* CaF2 [Fm-3m], O on F's site next to interstitial F: HSE06 pair binding energy for O(F)⁰ + Fᵢ⁻¹ ⇌ (O(F)-Fᵢ)⁻¹ (energy cost of separating the pair) 0.19 eV
* ordered Hf₀.₅Zr₀.₅O₂ [Pc], Sr–Al defect pair (SrHf–AlZr), ordered alloy: PBE0 (remark: the host may rearrange around Al_Zr–Sr_Hf(-1)) pair binding energy for Al(Zr)⁻¹ + Sr(Hf)⁰ ⇌ (Al(Zr)-Sr(Hf))⁻¹ (energy cost of separating the pair) 1.22 eV
* AlN, N–Ge defect pair (Nᵢ–Ge(Al)): HSE06 (remark: the host may rearrange around Ge_Al–N_i(-4); Ge_Al–N_i(-4) may not be converged) pair binding energy for Fermi energy at the conduction band edge (energy cost of separating the pair) 0.54 eV
* quartz-type GeO₂, F–Al defect pair (FO–AlGe): HSE06 (remark: Al_Ge–F_O(-2) is lower with its parts further apart) pair binding energy for Al(Ge)⁻¹ + F(O)⁻¹ ⇌ (Al(Ge)-F(O))⁻² (energy cost of separating the pair) -0.89 eV
* α-Al2O3 [R-3c], Ge on Al's site next to interstitial O: r2SCAN pair binding energy for Ge(Al)⁺¹ + Oᵢ⁺¹ ⇌ (Ge(Al)-Oᵢ)⁺² (energy cost of separating the pair) -0.35 eV, pair binding energy for Ge(Al)⁺¹ + Oᵢ⁰ ⇌ (Ge(Al)-Oᵢ)⁺¹ (energy cost of separating the pair) -0.14 eV, pair binding energy for Ge(Al)⁺¹ + Oᵢ⁻² ⇌ (Ge(Al)-Oᵢ)⁻¹ (energy cost of separating the pair) 0.97 eV, pair binding energy for Ge(Al)⁻¹ + Oᵢ⁻² ⇌ (Ge(Al)-Oᵢ)⁻³ (energy cost of separating the pair) 0.08 eV
* 4H-SiC [P63mc], vacancy of Si next to a vacancy of Si: HSE06 (remark: v_Si–v_Si(-4) can rearrange into a lower defect; v_Si–v_Si(-4) may not be converged; v_Si(-4) may not be converged; v_Si can rearrange into a lower defect) pair binding energy for Fermi energy at the conduction band edge (energy cost of separating the pair) -2.31 eV
* GaN, Be–P defect pair (Beᵢ–P(N)): HSE06 pair binding energy for Fermi energy at the valence band edge (energy cost of separating the pair) -0.09 eV, pair binding energy for Fermi energy at mid-gap (energy cost of separating the pair) 0.07 eV
* β-Si3N4 [P63/m], Hf on Si's site next to P on Si's site: r2SCAN (remark: some electrons of Hf_Si–P_Si(-5) may be the host's own; Hf_Si–P_Si(-5) may not be converged; some electrons of Hf_Si(-2) may be the host's own; some electrons of P_Si(-3) may be the host's own) pair binding energy for Hf(Si)⁻² + P(Si)⁻³ ⇌ (Hf(Si)-P(Si))⁻⁵ (energy cost of separating the pair) 0.76 eV